DFT results

r2SCAN+U gives K₂FeSi₃O₉ (P-1) a mass density of 3.10 g/cc and an energy relative to competing phases of 46 meV per atom.
r2SCAN+rVV10 predicts that In₃N₂ (P3m1) has a mass density of 6.97 g/cc, an energy relative to competing phases of 34 meV per atom, a cohesive energy (E_coh) of 3.59 eV/atom and a total DOS at the Fermi energy of 0.13 per eV per atom.
When CdTe (F-43m) is measured, the density is 5.86 g/cm³ (300 K). When CdTe (β, F-43m) is measured, the cohesive energy is 2.08 eV per atom (298 K). r2SCAN+rVV10 gives CdTe (cadmium telluride) (Pbca) a mass density of 5.70 g/cc, an energy relative to competing phases of 53 meV per atom and a cohesive energy (E_coh) of 2.38 eV/atom.
r2SCAN+rVV10 predicts that RbAgHfTe₃ (Cmcm) has a mass density of 6.71 g/cc, an energy relative to competing phases of 41 meV per atom and a cohesive energy (E_coh) of 3.90 eV/atom.
DFT (r2SCAN) gives LiAlGeSiN4 (Pc) a mass density of 3.87 g/cc, an energy relative to competing phases of 11 meV per atom and a cohesive energy (E_coh) of 5.17 eV/atom.
DFT (r2SCAN) predicts that WB₂O₆ (P2/c) has a mass density of 4.72 g/cc, an energy relative to competing phases of 40 meV per atom and a cohesive energy (E_coh) of 6.56 eV/atom.
DFT (r2SCAN) predicts that Fe3AlSi2P (Pmma) has a mass density of 5.93 g/cc, an energy relative to competing phases of 107 meV per atom, a cohesive energy (E_coh) of 4.62 eV/atom and a total DOS at the Fermi energy of 0.22 per eV per atom.
DFT (r2SCAN) gives RhPtAs₄ (P2₁/c) a mass density of 9.27 g/cc, an energy relative to competing phases of 69 meV per atom, a cohesive energy (E_coh) of 4.28 eV/atom and a total DOS at the Fermi energy of 0.36 per eV per atom.
DFT (r2SCAN) gives ScAl₃O₆ (Pna2₁) a mass density of 3.76 g/cc, an energy relative to competing phases of 34 meV per atom and a cohesive energy (E_coh) of 6.60 eV/atom.
r2SCAN+rVV10 predicts that PoS (polonium sulfide) (Cccm) has a mass density of 6.97 g/cc, a cohesive energy (E_coh) of 2.75 eV/atom and a total DOS at the Fermi energy of 0.119 per eV per atom.
DFT (r2SCAN) gives Ti₈Mn₂Fe₃Ir₃Pb₂ (I4/mmm) a mass density of 9.25 g/cc, an energy relative to competing phases of 77 meV per atom, a cohesive energy (E_coh) of 5.14 eV/atom and a total DOS at the Fermi energy of 0.58 per eV per atom.
DFT (r2SCAN) gives MnFeSi₂N₄ (Pc) a mass density of 4.40 g/cc, an energy relative to competing phases of 40 meV per atom and a cohesive energy (E_coh) of 5.43 eV/atom.
DFT (r2SCAN) gives BeGa₂SiN₄ (I-4) a mass density of 4.94 g/cc, an energy relative to competing phases of 28 meV per atom and a cohesive energy (E_coh) of 5.14 eV/atom.
DFT (r2SCAN) gives Pt₆Cu₂Be (P-31m) a mass density of 17.33 g/cc, an energy relative to competing phases of 86 meV per atom, a cohesive energy (E_coh) of 5.29 eV/atom and a total DOS at the Fermi energy of 0.67 per eV per atom.
r2SCAN+U+rVV10 predicts that CuP₂O₆ (copper(II) metaphosphate) (C2/c) has a mass density of 3.51 g/cc and an energy relative to competing phases of -26 meV per atom.
DFT (r2SCAN) gives Ni₄₃Au₁₄Al₂ (P-3) a mass density of 12.09 g/cc, an energy relative to competing phases of 75 meV per atom, a cohesive energy (E_coh) of 4.31 eV/atom and a total DOS at the Fermi energy of 0.89 per eV per atom.
r2SCAN+rVV10 predicts that Rb₇Sc₁₅S₁₈ (R-3) has a mass density of 2.63 g/cc, an energy relative to competing phases of 57 meV per atom, a cohesive energy (E_coh) of 4.96 eV/atom and a total DOS at the Fermi energy of 0.46 per eV per atom.
DFT (PBEsol) predicts that LiHf₃NiPt₂AlSn₂ (Imm2) has a mass density of 11.58 g/cc and an energy relative to competing phases of 34 meV per atom.
r2SCAN+rVV10 predicts that CuAlSi2TeSe5 (P2) has a mass density of 4.62 g/cc, an energy relative to competing phases of 42 meV per atom and a cohesive energy (E_coh) of 3.84 eV/atom.
r2SCAN+rVV10 gives ZnAlSiN₃ (I-42d) a mass density of 4.40 g/cc, an energy relative to competing phases of 25 meV per atom and a cohesive energy (E_coh) of 5.32 eV/atom.
In experiments on AgTaO3 (perovskite type), the density is 9.244 g/cm³ (X-ray cell volume). r2SCAN+U predicts that AgTaO₃ (silver tantalate) (R-3c) has a mass density of 9.23 g/cc and an energy relative to competing phases of -1 meV per atom.
DFT (r2SCAN) predicts that Sc₂CO (I4₁/amd) has a mass density of 4.10 g/cc, an energy relative to competing phases of -76 meV per atom and a total DOS at the Fermi energy of 0.03 per eV per atom.
DFT (r2SCAN) gives NiTh2O4 (P-3m1) a mass density of 9.73 g/cc, an energy relative to competing phases of 86 meV per atom, a cohesive energy (E_coh) of 7.49 eV/atom and a total DOS at the Fermi energy of 0.15 per eV per atom.
DFT (r2SCAN) predicts that Zr₉SiAs₈ (R-3) has a mass density of 6.58 g/cc, an energy relative to competing phases of 66 meV per atom, a cohesive energy (E_coh) of 5.61 eV/atom and a total DOS at the Fermi energy of 0.49 per eV per atom.